| formula | space group | system | method | ionization energy [eV] |
|---|---|---|---|---|
| (010) AuBiCaSe3 surface | P21/m, monoclinic | 4.0 Å thick | DFT-PBEsol | 5.30 |
| ZrVS4 | Pc | (010) surface, 18.1 Å film | DFT-r2SCAN | 5.45 |
| BeO | F-43m | (110) surface, 10.8 Å film | DFT-HSE06 | 8.39 |
| (010) Na2Ni2S4Ti surface | C2/m, monoclinic | 5.2 Å thick | DFT-r2SCAN | 4.26 |
| (11-20) FSeY surface | P63/mmc, hexagonal | 7.9 Å thick | DFT-PBEsol | 5.47 |
| BrTeY | Pmmn, orthorhombic | atomically thin sheet, number of layers: 2 | mBEEF | 6.00 |
| (110) ORbTl surface | C2/m, monoclinic | 10.6 Å thick | HLE16 | 3.26 |
| NaReO4 | I41/a | (101) surface, 9.8 Å film | DFT-r2SCAN | 7.44 |